Calculated properties

a mean-field microkinetic model on r2SCAN+rVV10//rev-vdW-DF2 (worse than guessing on published processes) gives thermal ALD of iridium films on Ir(111) from IrF6, with Zn(C2H5)2 as the second reactant (doses: 10 Pa for 2 s then 100 Pa for 10 s, with 5 s purges) (remark: this model missed its lab check; no growth of Ir, with solid C favoured; that may be false, as this functional puts deposition too far uphill; the co-reactant alone keeps depositing its own metal; the outcome rests on a by-product's vapour pressure, which is very unsure) a net Ir growth per cycle at 200 °C of 0.00 atoms/nm².